Calculated properties

According to HSE06, In$_{2}$ZrBr$_{6}$ in P4/mnc has a theoretical energy band gap of 2.91 eV. According to r2SCAN+U, NaTaMoO$_{6}$ in Ima2 has a theoretical energy band gap of 3.16 eV. According to TASK, KInCl$_{2}$ in Cmcm has a theoretical energy band gap of 2.55 eV. According to HSE06, Ba$_{2}$SiSe$_{4}$ in Pnma has a theoretical energy band gap of 3.09 eV. At the HSE06 level, LuSI in Pmmn shows a theoretical energy band gap of 3.39 eV. At the r2SCAN level, LaIrSn in P$\bar{6}$2m shows a theoretical energy band gap of 0.00 eV. According to r2SCAN+rVV10, Na3TaBr2F6 in P-3 has a theoretical energy band gap of 4.27 eV. According to an optimally tuned hybrid with spin-orbit coupling, RbGaO$_{2}$ in I$\bar{4}$2d has a theoretical energy band gap of 6.06 eV. At the r2SCAN level, Y$_{3}$Ni$_{8}$ in P$\bar{4}$m2 shows a theoretical energy band gap of 0.00 eV. At the HSE06 level, Ta$_{3}$Ru$_{2}$CuSn$_{3}$ in Cc shows a theoretical energy band gap of 0.96 eV. At the HSE06 level, Pb$_{7}$PtI$_{16}$ in P$\bar{1}$ shows a theoretical energy band gap of 2.27 eV. According to r2SCAN, Ca$_{4}$Al$_{3}$Si$_{3}$ in P$\bar{3}$m1 has a theoretical energy band gap of 0.00 eV. According to r2SCAN, HfMoO$_{2}$(PO$_{4}$)$_{2}$ in P4/n has a theoretical energy band gap of 2.27 eV. At the HSE06 level, Ba2Ca(O2)3 in C2/m shows a theoretical energy band gap of 3.98 eV. At the HSE06+D3 level, Cs$_{2}$BaMg$_{2}$(CO$_{3}$)$_{4}$ in P$\bar{3}$m1 shows a theoretical energy band gap of 5.61 eV. At the HSE06 level, Ba$_{2}$PtH$_{6}$ in I4/mmm shows a theoretical energy band gap of 2.07 eV.